First-principles data

Calculations on GaNb2C (#160) with OFR2 yield a density of states within about 0.2 eV of the Fermi level of 0.393 states/eV per atom and a mean Fermi velocity of 4.751 10⁵ m/s.